Simulation summary

In experiments on Mg3As2 (cubic, Ia-3), the band gap is 2.6 eV. In experiments on Mg3As2 (phase not stated), the density is 3.148 g/cm³ (298 K, cubic). Within r2SCANh, β-Mg$_{3}$As$_{2}$ is found to have a computed lowest direct bandgap of 2.12 eV, a bandgap calculated with spin–orbit coupling (SOC) of 1.80 eV, a density of 3.50 g/cm³ and a formation energy ΔE$_{cp}$ relative to the most competing phases of 31 meV/atom.
Er2CoGe2 in C2/m was studied in r2SCAN, where its bulk modulus B equals 97 GPa.
Within r2SCAN, rhombohedral strontium hafnium phosphide SrHfP$_{2}$ in R-3m (remark: without scattering by electrons; metallic, and in good metals electrons carry most of the heat; the lattice part leaves out scattering by electrons, so may be too high) is found to have a κ$_{e}$ at 300 K (Wiedemann–Franz, PBEsol) of 23.00 W/m·K, a κ$_{lat}$ along the a axis at 300 K from the phonon Boltzmann equation in r2SCAN of 8.45 W/m·K, a b-axis κ$_{l}$ at T = 300 K obtained by solving the BTE with the r²SCAN functional of 8.45 W/m·K, a lattice thermal conductivity along [001] at 300 K obtained by solving the BTE with r2SCAN force constants of 6.01 W/m·K, a lattice contribution to the thermal conductivity at 300 K (directional average, single isotope per element, r2SCAN + BTE) of 7.75 W/m·K and a LTC in the direction of easiest heat flow at 300 K from the phonon Boltzmann equation at the r2SCAN level of 8.45 W/m·K.
SrCu2O2 in I41/amd (temperature: 300) was studied in HSE06, where its κ$_{ph}$ at 300 K along the most thermally conductive direction, from the BTE at the HSE06 level equals 2.45 W/m·K, its average isotopically pure lattice thermal conductivity at 300 K (BTE, HSE06) equals 2.31 W/m·K, its fractional four-phonon scattering rate Γ$_{4}$/Γ$_{tot}$ of heat-carrying phonons at 300 K from the HSE06 Boltzmann transport equation (BTE) equals 20.0 %, its MFP below which phonons contribute 50% of κ$_{lat}$ at 300 K (HSE06, BTE) equals 11.5 nm, its a-axis lattice thermal conductivity at 300 K (BTE, HSE06) equals 2.22 W/m·K and its lattice thermal conductivity κ$_{b}$ at 300 K from HSE06 BTE calculations equals 2.22 W/m·K.
Within r2SCAN, TiFe6Al6 in Immm is found to have an intermediate principal plasma energy normalized to the largest of 0.55, a solar absorptivity of a planar surface of 42 %, a luminous transmittance in daylight (10 nm film) of 24 %, a plasmonic FOM (−Re ε/Im ε) at 800 nm of 0.012, a power reflection coefficient at 800 nm of 60 % and a reflectivity difference ΔR between polarisations at λ = 800 nm of 4 points.
Within r2SCAN+rVV10, orthorhombic CuGeAsSe in Pca2$_{1}$ is found to have a formation energy from the elements of -0.17 eV atom⁻¹.
Within r2SCAN, CuGa3P2Se2 in Cmm2 (carriers: holes, per-atom: 0.05) is found to have a SC transition temperature (r2SCAN, hole-doped, 0.05 h⁺/atom) of 0.0 K, a r2SCAN-based critical temperature for superconductivity in anisotropic theory under p-type doping of 0.05 holes per atom of 0.0 K, an EPC constant λ at a p-type doping level of 0.05 holes/atom (r2SCAN) of 0.251 and a r2SCAN logarithmically averaged phonon energy ħω_log at a doping of 0.05 holes per atom of 15.0 meV.
monoclinic tin tungsten oxide SnW$_{2}$O$_{8}$ in P2/c was studied in AMSET without the carriers' screening of phonons (r2SCAN's bands fitted to HSE06's, with spin-orbit coupling), where its relative contribution of polar optical phonons to electron scattering in the pure crystal at 900 K equals 98 %, its ratio of the maximum n-type power factor along the best axis to the worst-axis power factor at the same carrier concentration (AMSET, 900 K) equals 4.8, its peak n-type thermoelectric power factor S²σ at 900 K along the most favorable axis, from AMSET equals 3.3 μW/(cm K²), its electrical conductivity σ calculated with AMSET for 10¹⁹ cm⁻³ electron doping at 900 K equals 4 S/cm and its electron mobility at n = 10¹⁹ cm⁻³ and 900 K (AMSET) equals 2 cm² V⁻¹ s⁻¹.
Nb4Ru in C2/m was studied in r2SCAN, where its shear modulus equals 72 GPa and its tensile modulus equals 193 GPa.
Within HSE06+D3, orthorhombic barium cadmium arsenide Ba$_{2}$CdAs$_{2}$ in Cmc2$_{1}$ is found to have a net magnetic moment μ of 0.00 Bohr magnetons per atom.
Within r2SCAN, hexagonal titanium germanide Ti$_{5}$Ge$_{3}$ in P6$_{3}$/mcm is found to have an intermediate principal plasma energy normalized to the largest of 0.71, a solar absorptivity of a planar surface of 46 %, a luminous transmittance in daylight (10 nm film) of 25 %, a plasmonic FOM (−Re ε/Im ε) at 250 nm of 0.00, a power reflection coefficient at 250 nm of 39 % and a reflectivity difference ΔR between polarisations at λ = 250 nm of 0 points.
The (001) surface of LaBi3Te6 in P21/m was studied in r2SCAN+rVV10, where its surface energy equals 0.37 J/m2.
Within perturbation theory (r2SCAN), tetragonal bismuth gallium selenide BiGa$_{2}$Se$_{4}$ in P4/nnc is found to have a high-frequency dielectric constant ε$_{∞}$ used in the AMSET calculation of 8.0.
orthorhombic barium mercury sulfide Ba$_{2}$HgS$_{3}$ in Pnma was studied in r2SCAN+rVV10, where its volume equals 27.9 Å^3/atom.
orthorhombic intermetallic Y$_{2}$Ni$_{2}$Sn in Immm was studied in r2SCAN+rVV10, where its shear modulus equals 35 GPa and its tensile modulus equals 94 GPa.
tetragonal rubidium sodium oxide RbNaO in P4/nmm was studied in HSE06, where its computed lowest direct bandgap equals 3.94 eV and its bandgap calculated with spin–orbit coupling (SOC) equals 3.79 eV.